Calculated properties

- hexagonal close-packed Ti, diffusion of the Sn$_\text{Ti}$-Va$_\text{Ti}$ complex, path: the lowest for long-range travel within one plane: RPBE (remark: a rival form or path lies close; the same calculation in PBEsol missed its lab check) migration volume (positive if pressure raises the barrier) -1.4 Å³, slope of the migration barrier with tensile biaxial strain in the (001) plane 7 meV/%, slope of the migration barrier with tensile strain under uniaxial stress along [100] (minimum over orientations) -37 meV/%, slope of the migration barrier with tensile strain under uniaxial stress along [100] (maximum over orientations) 69 meV/%
- C in Fd-3m, diffusion of interstitial Fe, path: the lowest for long-range travel, charge 0: PBEsol (remark: a rival form or path lies close; the same calculation in r2SCAN missed its lab check) migration volume (positive if pressure raises the barrier) 1.6 Å³, slope of the migration barrier with tensile biaxial strain in the (001) plane -76 meV/%, slope of the migration barrier with tensile strain under uniaxial stress along [110] (minimum over orientations) -169 meV/%, slope of the migration barrier with tensile strain under uniaxial stress along [110] (maximum over orientations) 94 meV/%
- diamond cubic Si in Fd-3m, diffusion of interstitial Na, path: the lowest for long-range travel, charge +1: PBEsol (remark: the same calculation in r2SCAN missed its lab check) migration volume (positive if pressure raises the barrier) 3.2 Å³, slope of the migration barrier with tensile biaxial strain in the (001) plane -23 meV/%, slope of the migration barrier with tensile strain under uniaxial stress along [110] (minimum over orientations) -47 meV/%, slope of the migration barrier with tensile strain under uniaxial stress along [110] (maximum over orientations) 26 meV/%
- alpha-Ge, diffusion of interstitial Al, path: the lowest for long-range travel, charge +1: PBEsol (remark: the same calculation in r2SCAN missed its lab check) migration volume (positive if pressure raises the barrier) 6.5 Å³, slope of the migration barrier with tensile biaxial strain in the (001) plane -32 meV/%, slope of the migration barrier with tensile strain under uniaxial stress along [110] (minimum over orientations) -37 meV/%, slope of the migration barrier with tensile strain under uniaxial stress along [110] (maximum over orientations) 6 meV/%
- ordered Hf$_{0.5}$Zr$_{0.5}$O$_{2}$ in Pc, diffusion of interstitial Pt, an ordered alloy, path: the lowest for long-range travel along one line, charge +2: r²SCAN (remark: a rival form or path lies close; not checked against measurements) migration volume (positive if pressure raises the barrier) 4.5 Å³, slope of the migration barrier with tensile biaxial strain in the (001) plane 12 meV/%, slope of the migration barrier with tensile strain under uniaxial stress along [100] 50 meV/%
- hcp Ru in P6$_{3}$/mmc, diffusion of the W$_\text{Ru}$-Va$_\text{Ru}$ complex, path: the lowest for long-range travel: r²SCAN (remark: a rival form or path lies close; the same calculation in PBEsol missed its lab check) migration volume (positive if pressure raises the barrier) 2.9 Å³, slope of the migration barrier with tensile biaxial strain in the (001) plane -81 meV/%, slope of the migration barrier with tensile strain under uniaxial stress along [100] (minimum over orientations) -61 meV/%, slope of the migration barrier with tensile strain under uniaxial stress along [100] (maximum over orientations) 25 meV/%
- zinc-blende GaAs in F-43m, Cl migration by the interstitial mechanism, path: the lowest for long-range travel, charge +1: r²SCAN (remark: a rival form or path lies close; this method missed its lab check) migration volume (positive if pressure raises the barrier) 4.0 Å³, slope of the migration barrier with tensile biaxial strain in the (001) plane (minimum over orientations) -58 meV/%, slope of the migration barrier with tensile biaxial strain in the (001) plane (maximum over orientations) 55 meV/%, slope of the migration barrier with tensile strain under uniaxial stress along [110] (minimum over orientations) -29 meV/%, slope of the migration barrier with tensile strain under uniaxial stress along [110] (maximum over orientations) 29 meV/%
- hcp Co, diffusion of the Mg$_\text{Co}$-Va$_\text{Co}$ complex, path: the lowest for long-range travel: RPBE (remark: a rival form or path lies close; this method missed its lab check) migration volume (positive if pressure raises the barrier) 1.7 Å³, slope of the migration barrier with tensile biaxial strain in the (001) plane -11 meV/%, slope of the migration barrier with tensile strain under uniaxial stress along [100] (minimum over orientations) -40 meV/%, slope of the migration barrier with tensile strain under uniaxial stress along [100] (maximum over orientations) 52 meV/%
- monoclinic HfO$_{2}$ in P2$_{1}$/c, diffusion of the Si$_\text{Hf}$-Va$_\text{Hf}$ complex, path: the lowest for long-range travel along one line, charge -4: r²SCAN (remark: a rival form or path lies close; not checked against measurements) migration volume (positive if pressure raises the barrier) -13.3 Å³, slope of the migration barrier with tensile biaxial strain in the (001) plane 143 meV/%, slope of the migration barrier with tensile strain under uniaxial stress along [100] -5 meV/%
- alpha-Al$_{2}$O$_{3}$, diffusion of interstitial Si, path: the lowest for long-range travel, charge +4: PBEsol (remark: depends on the cell's size; a rival form or path lies close; not checked against measurements) migration volume (positive if pressure raises the barrier) 5.8 Å³, slope of the migration barrier with tensile biaxial strain in the (001) plane -48 meV/%, slope of the migration barrier with tensile strain under uniaxial stress along [100] (minimum over orientations) -79 meV/%, slope of the migration barrier with tensile strain under uniaxial stress along [100] (maximum over orientations) 26 meV/%
- zinc-blende AlAs in F-43m, diffusion of interstitial B, path: the lowest for long-range travel, charge +1: PBEsol (remark: a rival form or path lies close; not checked against measurements) migration volume (positive if pressure raises the barrier) -6.6 Å³, slope of the migration barrier with tensile biaxial strain in the (001) plane (minimum over orientations) 26 meV/%, slope of the migration barrier with tensile biaxial strain in the (001) plane (maximum over orientations) 31 meV/%, slope of the migration barrier with tensile strain under uniaxial stress along [110] (minimum over orientations) 3 meV/%, slope of the migration barrier with tensile strain under uniaxial stress along [110] (maximum over orientations) 22 meV/%
- wurtzite AlN in P63mc, B migration by the vacancy mechanism, path: the lowest for long-range travel within one plane, on Al's site, paired with a vacancy of Al, charge -3: r²SCAN (remark: a rival form or path lies close; not checked against measurements) migration volume (positive if pressure raises the barrier) 0.8 Å³, slope of the migration barrier with tensile biaxial strain in the (001) plane 27 meV/%, slope of the migration barrier with tensile strain under uniaxial stress along [100] (minimum over orientations) -41 meV/%, slope of the migration barrier with tensile strain under uniaxial stress along [100] (maximum over orientations) 39 meV/%
- fcc Ir, diffusion of the Ta$_\text{Ir}$-Va$_\text{Ir}$ complex, path: the lowest for long-range travel: RPBE (remark: a rival form or path lies close; the same calculation in PBEsol missed its lab check) migration volume (positive if pressure raises the barrier) 3.5 Å³, slope of the migration barrier with tensile biaxial strain in the (111) plane (minimum over orientations) -156 meV/%, slope of the migration barrier with tensile biaxial strain in the (111) plane (maximum over orientations) -61 meV/%, slope of the migration barrier with tensile strain under uniaxial stress along [100] (minimum over orientations) -187 meV/%, slope of the migration barrier with tensile strain under uniaxial stress along [100] (maximum over orientations) 67 meV/%
- α-quartz SiO2 in P3221, S migration by the interstitial mechanism, path: the lowest for long-range travel along one line, charge 0: PBEsol (remark: a rival form or path lies close; not checked against measurements) migration volume (positive if pressure raises the barrier) -8.8 Å³, slope of the migration barrier with tensile biaxial strain in the (001) plane 8 meV/%, slope of the migration barrier with tensile strain under uniaxial stress along [100] (minimum over orientations) -4 meV/%, slope of the migration barrier with tensile strain under uniaxial stress along [100] (maximum over orientations) 18 meV/%
- body-centered cubic W, diffusion of the Co$_\text{W}$-Va$_\text{W}$ complex, path: the lowest for long-range travel: r²SCAN (remark: the same calculation in PBEsol missed its lab check) migration volume (positive if pressure raises the barrier) 0.0 Å³, slope of the migration barrier with tensile biaxial strain in the (110) plane (minimum over orientations) -53 meV/%, slope of the migration barrier with tensile biaxial strain in the (110) plane (maximum over orientations) 57 meV/%, slope of the migration barrier with tensile strain under uniaxial stress along [100] (minimum over orientations) -3 meV/%, slope of the migration barrier with tensile strain under uniaxial stress along [100] (maximum over orientations) 2 meV/%
- Nb in Im-3m, Si migration by the vacancy mechanism, path: the lowest for long-range travel, on Nb's site, paired with a vacancy of Nb: PBEsol (remark: an unconfirmed saddle; this method missed its lab check) migration volume (positive if pressure raises the barrier) 2.3 Å³
- A-La$_{2}$O$_{3}$, diffusion of the B$_\text{La}$-Va$_\text{La}$ complex, path: the lowest for long-range travel within one plane, charge -3: r²SCAN (remark: a rival form or path lies close; not checked against measurements) migration volume (positive if pressure raises the barrier) -2.4 Å³, slope of the migration barrier with tensile biaxial strain in the (001) plane 228 meV/%, slope of the migration barrier with tensile strain under uniaxial stress along [100] (minimum over orientations) 32 meV/%, slope of the migration barrier with tensile strain under uniaxial stress along [100] (maximum over orientations) 60 meV/%
- α-quartz GeO2 in P3121, C migration by the interstitial mechanism, path: the lowest for long-range travel along one line, charge 0: HSE06 (remark: a rival form or path lies close; not checked against measurements) migration volume (positive if pressure raises the barrier) 0.3 Å³, slope of the migration barrier with tensile biaxial strain in the (001) plane -90 meV/%, slope of the migration barrier with tensile strain under uniaxial stress along [100] (minimum over orientations) -50 meV/%, slope of the migration barrier with tensile strain under uniaxial stress along [100] (maximum over orientations) -14 meV/%
- monoclinic Ga$_{2}$O$_{3}$, diffusion of interstitial S, path: the lowest for long-range travel along one line, charge +2: r²SCAN (remark: a rival form or path lies close; not checked against measurements) migration volume (positive if pressure raises the barrier) -4.1 Å³, slope of the migration barrier with tensile biaxial strain in the (001) plane 159 meV/%, slope of the migration barrier with tensile strain under uniaxial stress along [100] 63 meV/%
- MnP-type NiSi, diffusion of the Pd$_\text{Ni}$-Va$_\text{Ni}$ complex, path: the lowest for long-range travel: RPBE (remark: a rival form or path lies close; not checked against measurements) migration volume (positive if pressure raises the barrier) 5.2 Å³, slope of the migration barrier with tensile biaxial strain in the (001) plane -17 meV/%, slope of the migration barrier with tensile strain under uniaxial stress along [100] 23 meV/%
- cubic Sc2O3 in Ia-3, N migration by the vacancy mechanism, path: the lowest for long-range travel, on O's site, paired with a vacancy of O, charge +1: r²SCAN (remark: a rival form or path lies close; not checked against measurements) migration volume (positive if pressure raises the barrier) 4.0 Å³, slope of the migration barrier with tensile biaxial strain in the (001) plane (minimum over orientations) -141 meV/%, slope of the migration barrier with tensile biaxial strain in the (001) plane (maximum over orientations) 11 meV/%, slope of the migration barrier with tensile strain under uniaxial stress along [110] (minimum over orientations) -96 meV/%, slope of the migration barrier with tensile strain under uniaxial stress along [110] (maximum over orientations) 21 meV/%
- wurtzite GaN in P6$_{3}$mc, diffusion of interstitial Zr, path: the lowest for long-range travel within one plane, charge +2: PBEsol (remark: a rival form or path lies close; not checked against measurements) migration volume (positive if pressure raises the barrier) -0.1 Å³, slope of the migration barrier with tensile biaxial strain in the (001) plane 73 meV/%, slope of the migration barrier with tensile strain under uniaxial stress along [100] (minimum over orientations) 4 meV/%, slope of the migration barrier with tensile strain under uniaxial stress along [100] (maximum over orientations) 65 meV/%
- wurtzite ZnO, diffusion of the Na$_\text{Zn}$-Va$_\text{Zn}$ complex, path: the lowest for long-range travel within one plane, charge -3: HSE06 (remark: the pair may not be bound; a rival form or path lies close; not checked against measurements) migration volume (positive if pressure raises the barrier) -4.7 Å³, slope of the migration barrier with tensile biaxial strain in the (001) plane 72 meV/%, slope of the migration barrier with tensile strain under uniaxial stress along [100] (minimum over orientations) -30 meV/%, slope of the migration barrier with tensile strain under uniaxial stress along [100] (maximum over orientations) 83 meV/%
- HfSiO4 in I41/amd, As migration by the interstitial mechanism, path: the lowest for long-range travel along one line, charge -1: HSE06 (remark: a rival form or path lies close; not checked against measurements) migration volume (positive if pressure raises the barrier) 0.4 Å³, slope of the migration barrier with tensile biaxial strain in the (001) plane -118 meV/%, slope of the migration barrier with tensile strain under uniaxial stress along [100] (minimum over orientations) -140 meV/%, slope of the migration barrier with tensile strain under uniaxial stress along [100] (maximum over orientations) 28 meV/%